DFT results

intermetallic TaW in Cmmm
functional: PBEsol
remark: without LO-TO splitting
top optical phonon: 199 cm⁻¹

Ta2SiGe in Pmm2, +0.5% uniaxial strain along [010]
functional: PBEsol
remark: without LO-TO splitting
top optical phonon: 370 cm⁻¹